DFT results

r2SCAN+rVV10 gives a freestanding (110)-oriented rutile TiO2 (P42/mnm) film 6 cation layers thick (uncovered surfaces) (remark: not checked against measurements) a diagonal component of the surface stress tensor along the 2.95 Å cell edge (tension positive) of 1.56 N/m, a tension-positive surface stress at right angles to the cell's 2.95 Å side of 2.42 N/m and a shear surface stress along the 2.95 Å cell edge (absolute value) of 0.01 N/m.